Simulation summary

With DFT (PBEsol), we obtain for AgCo2NiF8 (Cmmm) (remark: not the ground state) a formation energy from the elements of -1.5 eV/atom.

With DFT (r2SCAN), we obtain for Mn2ZnC (R-3m) (remark: doubtful) an atomic volume of 11 Å³ per atom.

Calculations on the neutral point defect V_Si in RuAl6Si2 (P31m) (27-atom cell, from the pure elements) with DFT (LDA) (remark: doubtful: it includes the strain energy of another functional's geometry) yield an energy of formation of 1.6 eV.

Calculations on the neutral point defect Li_i in Ca6GeO8 (Fm-3m) (30-atom cell) with rMS-RPBEl yield a net spin magnetic moment per cell of 0.966 μB and a largest local spin magnetic moment μ_spin of 0.294 μB.

Calculations on a neutral P vacancy in SiP (P-3m1) (36-atom cell, P-rich) with PET-OMat-S+D3(BJ) (machine-learned potential) yield an energy of formation of 2.4 eV.

Calculations on a (10-10)-oriented MgHf2Pt4Zn surface (R-3m) (3.9 Å film) with DFT (PBEsol) yield a γ_surf of 1.8 J/m².

With DFT (r2SCAN), we obtain for the neutral point defect Au_i in Hf4AuZn3 (Pmm2) (32-atom cell) a mean density of states in a window of roughly ±0.4 eV centred on EF of 0.678 states/eV per atom.

Calculations on a (110)-cut slab of RhNiAl2 (about 12 Å thick, with Co for the outermost Al) with DFT (r2SCAN) yield a total magnetic moment per atom of 0.4 μ_B/atom.

With MS1, we obtain for the (001) surface of NaFeGe2O6 (C2/c) (5.3 Å film) (remark: not the ground state) a largest local spin magnetic moment μ_spin of 4.055 μB.

Calculations on a (100)-oriented W2Pt4Ni3 surface (C2/m) (8.1 Å film) with hybrid DFT (HSE06) (remark: doubtful: it includes the strain energy of another functional's geometry) yield a γ_surf of 3.1 J/m².

With DFT (PBEsol), we obtain for Zn substituting for N in AgBC4N4 (P-43m) (1 in 16) a net spin magnetic moment per cell of 1 μB and a largest local spin magnetic moment μ_spin of 0.665 μB.

With GAM, we obtain for a (110)-oriented HfTiSe4 surface (Imma) (10.3 Å film) an IP of 5.4 eV.

With DFT (PBEsol), we obtain for Ag3Cu7 (P4mm) a bulk modulus of 148 GPa.

With DFT (PBEsol), we obtain for Hf4NbVGe4 (P4/m) a bulk modulus of 159 GPa.

Calculations on the (100) surface of TaGeSb (P4/nmm) (5.6 Å film) with DFT (PBEsol) yield a γ_surf of 1.8 J/m².

Calculations on the point defect Cr_Al in Ta2AlC MAX phase (P6_3/mmc) (1 in 8) with hybrid DFT (HSE06) yield a mean density of states in a window of roughly ±0.4 eV centred on EF of 0.284 states/eV per atom, an electron spin polarization in an energy window around EF of 6.53 % and a largest local spin magnetic moment μ_spin of 3.861 μB.